Computed values

Calculations on Cs2AgCrCl6 (P-3m1, #164) with PET-OMat-S (machine-learned potential) yield a VRH shear modulus G of 3.88 GPa, a VRH Young's modulus of 10.21 GPa, an elastic constant C11 of 19.84 GPa, an elastic constant C12 of 6.65 GPa, an elastic constant C13 of 1.09 GPa and an elastic constant C33 of 26.17 GPa.
Calculations on Sr2ZrNbO6 (P4/mmm, #123) (constrained to the Sr2ZrVO6 lattice) with DFT (r2SCAN) yield a DOS at E_F of 0.232 states/eV per atom.